When a 2D form of WSnS$_4$ (Cm, No. 8) (thickness of 2 layers) is calculated with rVV10, the vacuum work function is 6.03 eV. When a 2D form of PtNb$_2$S$_4$Se$_2$ (C2/m, No. 12) (1-layer) is calculated with r2SCAN+D3(BJ), the vacuum work function is 5.36 eV. When the (0001) surface of MgCu2Zn4 (R-3m) (6.2 Å film) is calculated with DFT-LDA, the vacuum work function is 4.47 eV. We ran DFT (PBEsol) on a (001) slab of Pt$_6$Cu$_5$Sb (thickness: approx. 12 Å, indexing: ordered cell, substitution: Ni for outermost Cu) and found that its vacuum work function is 5.38 eV. When a (100) film of AuIn3 (about 10 Å thick) is calculated with HISS+SOC, the vacuum work function is 4.08 eV. When the Y$_2$HfGa$_2$(100) surface (P4/mbm, No. 127) (10.9 Å thick) is calculated with DFT (PBEsol), the vacuum work function is 3.17 eV. We ran DFT (PBEsol) on the Zr$_2$Ir$_6$B(111) surface (Fm$\bar{3}$m, No. 225) (13.9 Å thick) and found that its vacuum work function is 5.29 eV. We ran r2SCAN+SOC on the Au$_4$Cu$_3$(100) surface (I4/mmm, No. 139) (5.8 Å thick) and found that its vacuum work function is 4.78 eV.